{"formula": "InSiS3", "sg": "P-31m", "case": "bands: hse06, direction: fastest, kelvin: 300, field: 100, length: 50, mass: 0.53, alpha: 0.16", "xc": "ensemble Monte Carlo (on r²SCAN's valleys corrected by HSE06, with an input set by hand)", "remark": "with an input chosen by hand", "Monte Carlo electron mobility along the field [cm²/Vs]": 61}
{"formula": "HgBeTe2", "sg": "I-42d", "case": "bands: hse06, direction: fastest, kelvin: 300, field: 100, length: 50, height: 0.078", "xc": "ensemble Monte Carlo (on r²SCAN's valleys corrected by HSE06, with an input set by hand)", "remark": "with an input chosen by hand", "Monte Carlo electron mobility along the field [cm²/Vs]": 370}
{"formula": "InSiTe", "sg": "R-3m", "case": "bands: hse06, direction: fastest, kelvin: 300, field: 20, length: 50, height: 0.3", "xc": "ensemble Monte Carlo (on r²SCAN's valleys corrected by HSE06, with an input set by hand)", "remark": "with an input chosen by hand", "Monte Carlo electron mobility along the field [cm²/Vs]": 500}
{"formula": "ordered GaSe0.5S0.5", "sg": "P-6m2", "case": "bands: hse06, direction: fastest, kelvin: 300, field: 20, length: 50, mass: 0.27", "xc": "ensemble Monte Carlo (on r²SCAN's valleys corrected by HSE06, with an input set by hand)", "remark": "with an input chosen by hand", "Monte Carlo electron mobility along the field [cm²/Vs]": 190}
{"formula": "delafossite AgGaO2", "sg": "R-3m", "xc": "ensemble Monte Carlo (on r²SCAN's valleys corrected by HSE06)", "Monte Carlo electron mobility along the field [cm²/Vs]": 450, "electron v_avg from x = 0 to 50 nm under an applied field of 300 kV/cm [10⁷ cm/s]": 3.01}
{"formula": "Sr3Al2O6", "sg": "I4/mmm", "xc": "ensemble Monte Carlo (on r²SCAN's valleys corrected by HSE06)", "Monte Carlo electron mobility along the field [cm²/Vs]": 63, "average electron energy at 20 kV/cm [eV]": 0.042, "electron v_avg from x = 0 to 50 nm under an applied field of 20 kV/cm [10⁷ cm/s]": 0.11, "electron vd (20 kV/cm) [10⁷ cm/s]": 0.119}
{"formula": "Ga4GeSb2Te", "sg": "I-42m", "case": "bands: hse06, direction: fastest, kelvin: 300, field: 100, length: 50", "xc": "ensemble Monte Carlo (on r²SCAN's valleys corrected by HSE06)", "Monte Carlo electron mobility along the field [cm²/Vs]": 7700}
{"formula": "Zn4BeS5", "sg": "I-4", "case": "bands: hse06, direction: fastest, kelvin: 300, field: 100, length: 50", "xc": "ensemble Monte Carlo (on r²SCAN's valleys corrected by HSE06)", "Monte Carlo electron mobility along the field [cm²/Vs]": 430}